DFT results

OFR2 predicts that VNb2WSe8 [Pmm2] (remark: doubtful) has a spin polarization around the Fermi energy of -14.44 %.

BEEF-vdW gives Pt$_3$Ni$_5$ [P4/mmm, tetragonal] a mean atomic volume of 13.0 A^3/atom.

PBEsol gives Tl$_4$Bi$_3$Sb [I4/mmm, tetragonal] a mean density of states in a window of roughly ±0.2 eV centred on E$_F$ of 0.471 states/eV per atom.

PET-OMat-S (machine-learned potential) gives ordered Hf$_{0.5}$Ti$_{2.5}$Ga$_2$ [P4/m, tetragonal] (remark: without LO-TO splitting) a highest-frequency Γ mode without LO–TO splitting of 319 1/cm.

rev-vdW-DF2 gives PoAsBr [P3m1, trigonal] a K$_0$ of 37 GPa.

LAK gives ScV$_2$B$_6$ [P6/mmm, hexagonal] (ordering with P6/mmm symmetry, 42% of pairs unlike) (remark: doubtful: it includes the strain energy of another functional's geometry) a heat of formation of -0.81 eV per atom.

r²SCAN gives InGa$_3$Al$_3$As$_7$ [R3m, rhombohedral] a crystal density of 4.673 g/cm3, a mean nearest-neighbour distance of 2.465 Å, a cell parameter a of 4.053 Å, a length of lattice vector c of 69.66 Å and an average nearest-neighbor distance at the 4-coordinate As site of 2.485 Å.

HSE06 gives Heusler TiRu2Al [Fm-3m] a K$_0$ of 235 GPa.

SG4 predicts that Ti2Ta5 [I4/mmm] has a mean atomic volume of 17.4 A^3/atom.

HSE06 predicts that NbWMoTe$_6$ [P3m1, trigonal] has a calculated energy band gap of 0.00 eV.

r2SCAN+rVV10 gives MnFe$_3$Co$_3$ [Fmm2, orthorhombic] a mean density of states in a window of roughly ±0.2 eV centred on E$_F$ of 0.538 states/eV per atom, a spin polarization around the Fermi energy of -42.47 % and a largest local spin magnetic moment μ$_{spin}$ of 3.316 Bohr magnetons.

HSE06 gives ZnGa$_2$Se$_4$ [Fd$\bar{3}$m, cubic] (-1.5% uniaxial strain parallel to [110]) a mean atomic volume of 21.8 A^3/atom.

r²SCAN gives YGe$_3$ [Cmcm, orthorhombic] a cell parameter a of 4.016 Å, a unit cell dimension b of 21.09 Å, a length of lattice vector c of 3.904 Å, a crystal density of 6.165 g/cm3, a mean nearest-neighbour distance of 2.606 Å and a shortest Y nearest-neighbour distance of 2.965 Å.

r²SCAN gives Nb$_5$B$_6$ [Cmmm, orthorhombic] (biaxial ε$_∥$ = -1.6%, (100) plane) a mean density of states in a window of roughly ±0.4 eV centred on E$_F$ of 0.255 states/eV per atom, an energy relative to the unstrained structure of 10.82 meV atom⁻¹ and an average of the two in-plane principal stresses (tension taken as positive) of -10.40 GPa.

r²SCAN predicts that ordered Cd$_{0.125}$Mg$_{0.875}$S$_{0.75}$Se$_{0.25}$ [P3m1, trigonal] (biaxial ε$_∥$ = +1%, (0001) plane) has a CBM effective mass of 0.30 m₀.

r2SCAN+D3(BJ) gives In$_6$Te$_2$Se$_3$S [P3m1, trigonal] an elastic modulus C$_{13}$ of 11.57 GPa, an elastic modulus C$_{33}$ of 29.67 GPa, an elastic modulus C$_{44}$ of 9.41 GPa and a Poisson's ratio ν$_H$ in the Hill approximation of 0.259.